1. RhV (space group Cmmm): r²SCAN enthalpy of formation -0.44 eV atom⁻¹